With r2SCAN, we obtain for Tm$_2$OS$_2$ in P2$_1$/c, no. 14 an average volume of thulium atoms by Bader partitioning of 13.6 Å³, an average volume of oxygen atoms by Bader partitioning of 12.5 Å³ and an average volume of sulfur atoms by Bader partitioning of 26.0 Å³. Calculations on AgCeAs$_2$ in P4/nmm, no. 129 with r2SCAN yield an average volume of cerium atoms by Bader partitioning of 20.2 Å³, an average volume of silver atoms by Bader partitioning of 18.1 Å³ and an average volume of arsenic atoms by Bader partitioning of 24.2 Å³. Calculations on PbZrO3 in Pnma with r2SCAN yield an average volume of lead atoms by Bader partitioning of 20.2 Å³, an average volume of zirconium atoms by Bader partitioning of 9.9 Å³ and an average volume of oxygen atoms by Bader partitioning of 13.5 Å³. With r2SCAN, we obtain for Al$_2$Cu$_4$Ba in I4/mcm, no. 140 an average volume of barium atoms by Bader partitioning of 24.6 Å³, an average volume of copper atoms by Bader partitioning of 17.6 Å³ and an average volume of aluminum atoms by Bader partitioning of 12.7 Å³. With r2SCAN, we obtain for takedaite (Ca$_3$B$_2$O$_6$) an average volume of calcium atoms by Bader partitioning of 11.6 Å³, an average volume of boron atoms by Bader partitioning of 1.5 Å³ and an average volume of oxygen atoms by Bader partitioning of 14.8 Å³. Calculations on Bi$_2$SrLi$_2$Na$_2$ in R$\bar{3}$m, no. 166 with r2SCAN+rVV10 yield an average volume of sodium atoms by Bader partitioning of 11.4 Å³, an average volume of lithium atoms by Bader partitioning of 4.5 Å³, an average volume of strontium atoms by Bader partitioning of 22.2 Å³ and an average volume of bismuth atoms by Bader partitioning of 69.9 Å³. With r2SCAN, we obtain for LaIrSi2 in Cmcm an average volume of lanthanum atoms by Bader partitioning of 20.9 Å³, an average volume of iridium atoms by Bader partitioning of 24.3 Å³ and an average volume of silicon atoms by Bader partitioning of 16.3 Å³. Calculations on HfCuLa$_2$S$_5$ in Cmc2$_1$, no. 36 with r2SCAN yield an average volume of lanthanum atoms by Bader partitioning of 20.5 Å³, an average volume of copper atoms by Bader partitioning of 12.5 Å³, an average volume of hafnium atoms by Bader partitioning of 13.0 Å³ and an average volume of sulfur atoms by Bader partitioning of 24.5 Å³. Calculations on BaAg2GeSe2S2 in C2 with r2SCAN+rVV10 yield an average volume of silver atoms by Bader partitioning of 21.7 Å³, an average volume of barium atoms by Bader partitioning of 26.6 Å³, an average volume of germanium atoms by Bader partitioning of 13.7 Å³, an average volume of selenium atoms by Bader partitioning of 30.4 Å³ and an average volume of sulfur atoms by Bader partitioning of 27.0 Å³. Calculations on KCa2BiCl8 in P2/m with r2SCAN+rVV10 yield an average volume of potassium atoms by Bader partitioning of 19.9 Å³, an average volume of calcium atoms by Bader partitioning of 13.6 Å³, an average volume of bismuth atoms by Bader partitioning of 20.3 Å³ and an average volume of chlorine atoms by Bader partitioning of 34.8 Å³. With r2SCAN, we obtain for Pt$_4$Ho$_5$ in Pnma, no. 62 an average volume of holmium atoms by Bader partitioning of 16.3 Å³ and an average volume of platinum atoms by Bader partitioning of 30.0 Å³. With r2SCAN, we obtain for SmPt2Si2 in P4/nmm an average volume of samarium atoms by Bader partitioning of 17.4 Å³, an average volume of platinum atoms by Bader partitioning of 23.3 Å³ and an average volume of silicon atoms by Bader partitioning of 11.7 Å³. With r2SCAN, we obtain for BeCaAsF in P4/nmm, no. 129 an average volume of calcium atoms by Bader partitioning of 12.3 Å³, an average volume of beryllium atoms by Bader partitioning of 2.6 Å³, an average volume of arsenic atoms by Bader partitioning of 34.3 Å³ and an average volume of fluorine atoms by Bader partitioning of 12.8 Å³. Calculations on Mg$_7$Y in Fm$\bar{3}$m, no. 225 with r2SCAN yield an average volume of yttrium atoms by Bader partitioning of 29.4 Å³ and an average volume of magnesium atoms by Bader partitioning of 23.8 Å³. With r2SCAN, we obtain for TiCuS$_2$ in R3m, no. 160 an average volume of copper atoms by Bader partitioning of 13.0 Å³, an average volume of titanium atoms by Bader partitioning of 10.0 Å³ and an average volume of sulfur atoms by Bader partitioning of 21.1 Å³. With r2SCAN, we obtain for Zn$_2$Ag$_2$La in I4/mmm, no. 139 an average volume of lanthanum atoms by Bader partitioning of 24.1 Å³, an average volume of silver atoms by Bader partitioning of 23.5 Å³ and an average volume of zinc atoms by Bader partitioning of 17.4 Å³. Calculations on InSbS4 in Imma with r2SCAN yield an average volume of indium atoms by Bader partitioning of 15.1 Å³, an average volume of antimony atoms by Bader partitioning of 15.1 Å³ and an average volume of sulfur atoms by Bader partitioning of 28.4 Å³. Calculations on InBi$_2$CaO$_6$ in R3, no. 146 with r2SCAN yield an average volume of calcium atoms by Bader partitioning of 11.9 Å³, an average volume of bismuth atoms by Bader partitioning of 17.8 Å³, an average volume of indium atoms by Bader partitioning of 12.3 Å³ and an average volume of oxygen atoms by Bader partitioning of 14.7 Å³. With r2SCAN+rVV10, we obtain for Rb$_2$Se$_2$ in P$\bar{6}$2m, no. 189 an average volume of rubidium atoms by Bader partitioning of 30.4 Å³ and an average volume of selenium atoms by Bader partitioning of 42.3 Å³. Calculations on KAgCd2Cl6 in C2/c with r2SCAN+rVV10 yield an average volume of potassium atoms by Bader partitioning of 20.3 Å³, an average volume of silver atoms by Bader partitioning of 23.8 Å³, an average volume of cadmium atoms by Bader partitioning of 19.9 Å³ and an average volume of chlorine atoms by Bader partitioning of 32.7 Å³. With r2SCAN, we obtain for Tb-AV-22 (K3TbSi3O8(OH)2) an average volume of potassium atoms by Bader partitioning of 20.2 Å³, an average volume of terbium atoms by Bader partitioning of 14.0 Å³, an average volume of hydrogen atoms by Bader partitioning of 1.5 Å³, an average volume of silicon atoms by Bader partitioning of 2.8 Å³ and an average volume of oxygen atoms by Bader partitioning of 17.7 Å³. Calculations on Ir$_7$Sc$_4$Ge$_6$ in Im$\bar{3}$m, no. 229 with r2SCAN yield an average volume of scandium atoms by Bader partitioning of 10.1 Å³, an average volume of iridium atoms by Bader partitioning of 19.8 Å³ and an average volume of germanium atoms by Bader partitioning of 15.2 Å³. Calculations on CsCuMgF6 in Imma with r2SCAN yield an average volume of cesium atoms by Bader partitioning of 36.1 Å³, an average volume of copper atoms by Bader partitioning of 6.9 Å³, an average volume of magnesium atoms by Bader partitioning of 4.4 Å³ and an average volume of fluorine atoms by Bader partitioning of 14.2 Å³. With r2SCAN, we obtain for PtSr$_2$Si$_3$ in P6/mmm, no. 191 an average volume of strontium atoms by Bader partitioning of 18.9 Å³, an average volume of platinum atoms by Bader partitioning of 30.7 Å³ and an average volume of silicon atoms by Bader partitioning of 23.2 Å³. With r2SCAN, we obtain for Zn$_2$Ni$_9$Cr in P4/mmm, no. 123 an average volume of chromium atoms by Bader partitioning of 9.6 Å³, an average volume of nickel atoms by Bader partitioning of 11.2 Å³ and an average volume of zinc atoms by Bader partitioning of 10.4 Å³. Calculations on Rb3U2PuS6 in C2/m with r2SCAN+rVV10 yield an average volume of rubidium atoms by Bader partitioning of 27.6 Å³, an average volume of uranium atoms by Bader partitioning of 21.5 Å³, an average volume of plutonium atoms by Bader partitioning of 21.4 Å³ and an average volume of sulfur atoms by Bader partitioning of 32.2 Å³. Calculations on Bi$_3$Ni in Im$\bar{3}$, no. 204 with r2SCAN+rVV10 yield an average volume of nickel atoms by Bader partitioning of 14.8 Å³ and an average volume of bismuth atoms by Bader partitioning of 31.1 Å³. Calculations on In$_2$Pt$_3$Mg$_2$ in R$\bar{3}$m, no. 166 with r2SCAN yield an average volume of magnesium atoms by Bader partitioning of 6.3 Å³, an average volume of platinum atoms by Bader partitioning of 27.5 Å³ and an average volume of indium atoms by Bader partitioning of 17.0 Å³. With r2SCAN, we obtain for Pb2MnNpS5 in Cmc21 an average volume of lead atoms by Bader partitioning of 25.0 Å³, an average volume of manganese atoms by Bader partitioning of 13.0 Å³, an average volume of neptunium atoms by Bader partitioning of 19.1 Å³ and an average volume of sulfur atoms by Bader partitioning of 28.2 Å³. With r2SCAN, we obtain for Al$_3$Ag$_4$Mg in C2/m, no. 12 an average volume of magnesium atoms by Bader partitioning of 6.0 Å³, an average volume of silver atoms by Bader partitioning of 22.9 Å³ and an average volume of aluminum atoms by Bader partitioning of 12.4 Å³. With r2SCAN, we obtain for VUTlO$_6$ in C2, no. 5 an average volume of thallium atoms by Bader partitioning of 31.9 Å³, an average volume of uranium atoms by Bader partitioning of 15.8 Å³, an average volume of vanadium atoms by Bader partitioning of 7.5 Å³ and an average volume of oxygen atoms by Bader partitioning of 17.8 Å³. Calculations on GaNi$_4$La$_2$P$_3$ in P$\bar{4}$m2, no. 115 with r2SCAN yield an average volume of lanthanum atoms by Bader partitioning of 19.3 Å³, an average volume of nickel atoms by Bader partitioning of 12.7 Å³, an average volume of gallium atoms by Bader partitioning of 14.1 Å³ and an average volume of phosphorus atoms by Bader partitioning of 17.7 Å³.